[RPBE] Si substituting for Ir at the Σ3 (111)[1-10] symmetric tilt grain boundary in CsCl-type IrAl, one solute atom per 0.62 nm² (remark: not checked against measurements): min E_seg vs. substitutional solute in bulk IrAl (E_seg < 0: segregation favored) = -2.07 eV
[DD-r²SCAN] 4H-silicon carbide (P63mc), C-site Cl (ClC), at the h site of C, total magnetic moment 1 μ_B for q = 0 and 0 μ_B for q = -1 (remark: such values missed their lab check): ΔE_rel at q = 0, initial geometry q = -1 = 0.60 eV, Huang-Rhys parameter for charge state 0, from the relaxed geometry of charge state -1 = 9.1, effective phonon energy ħΩ in charge state 0, along the 0/-1 configuration coordinate = 61 meV, ΔE_rel at q = -1, initial geometry q = 0 = 0.48 eV, Huang-Rhys parameter for charge state -1, from the relaxed geometry of charge state 0 = 7.1, effective phonon energy ħΩ in charge state -1, along the 0/-1 configuration coordinate = 62 meV